First-principles data

Formula; Symmetry; Functional; Result
Zr3NiRhPtAl3; P-6; DFT (r2SCAN); "number of 5d electrons per platinum atom in filled states 8.8; EF-referenced center of mass of the occupied Pt 5d partial DOS -4.07 eV; number of 3p electrons per aluminum atom in filled states 2.4; EF-referenced center of mass of the occupied Al 3p partial DOS -2.96 eV"
Nb9Pt4Ga; I4/mcm; DFT (r2SCAN); calculated band gap Eg 0.0 eV
Li3AuHg2In3; P-62m; DFT (r2SCAN); "mean Bader effective charge QB of Li 0.88 e; mean Bader effective charge QB of Au -1.13 e; mean Bader effective charge QB of Hg -0.92 e; mean Bader effective charge QB of In 0.11 e"
CuSnAs2; I-42d; DFT (r2SCAN); "CIELAB lightness 61; a* 2; b* value -5; colour coordinate C* (CIELAB) 6"
ZrNi9In2; R-3m; DFT (r2SCAN); "magnetization 0.19 T; spin polarisation at the Fermi level -46 %"
CaAl2SiO6; C2/c; hybrid DFT (HSE06); "calculated minimum direct energy gap 6.45 eV; calculated electronic band gap Eg with SOC included 6.14 eV"
LuGaO3; P63/mmc; DFT (r2SCAN); "number of 4p electrons per gallium atom in filled states 0.7; VBM-referenced center of mass of the occupied Ga 4p partial DOS -3.71 eV; number of 2p electrons per oxygen atom in filled states 4.9; VBM-referenced center of mass of the occupied O 2p partial DOS -2.47 eV"
B2S3; P21/c; r²SCAN+rVV10 shifted to the HSE06 gap; "RI (long-wavelength limit) 2.19; optical dielectric constant 4.78; real refractive index (589 nm) 2.31; optical anisotropy Δn in the long-wavelength limit 0.612; refractive-index anisotropy at 589 nm 0.737; Abbe number Vd 12"